First-principles data

V_O + 2 F near the a-HfO$_{2}$/a-SiO$_{2}$ interface, 2.7 Å into the amorphous HfO2 from interface 1 | HISS (remark: one site in one model; includes a wider rearrangement of the stack; a lower structure may be missing; not checked against measurements) | passivation energy with respect to molecular F$_{2}$ for E$_{F}$ at midgap of amorphous HfO$_{2}$ (exothermic < 0): -7.76 eV | passivation energy by reaction with 2 HF molecules and release of H$_{2}$, negative if exothermic, Fermi level at midgap of amorphous HfO$_{2}$: -1.68 eV